Calculations on diffusion of the Si self-interstitial along the coincidence interface of tetragonal WSi2(110) with Ti-terminated TiN(111) (matched at 4:9 surface cells, rotated by 0.2°, TiN strained by 1.2% and 0.4%) with r2SCAN (remark: this method missed its lab check; an idealized interface) yield an energy change on moving the defect from bulk WSi2 to the boundary (negative if energetically favourable) of -2.45 eV.
With PBEsol, we obtain for diffusion of the pair of substitutional Mg and a vacancy on Si sites along the (112)[1-10] symmetric tilt grain boundary in C11b WSi2 (remark: not checked against measurements) an energy change on moving the defect from bulk WSi2 to the boundary (negative if energetically favourable) of -2.21 eV.